Computed values

Mg3Y3Zn2Al (10-10) (P-62m, hexagonal), 19.7 Å thin film
functional: PET-OMat-S (machine-learned potential)
surface formation energy: 1.12 J m-2

ScSbO4 (P21/c), (001) surface, 10.5 Å film
functional: SCAN+rVV10
remark: doubtful: it includes the strain energy of another functional's geometry
surface formation energy: 1.74 J m-2